First-principles data

## HfTaGeO6 (space group Imm2), at 5 GPa
DFT-PBEsol results
density of states within about 0.2 eV of the Fermi level: 0.094 states/eV per atom

## BaTaO3 (space group Pm-3m), -1% biaxial strain in the (001) plane
DFT-PBEsol results
density of states within about 0.2 eV of the Fermi level: 0.224 states/eV per atom
energy relative to the unstrained cell: 3.966 meV/atom
mean in-plane stress, positive in tension: -4.523 GPa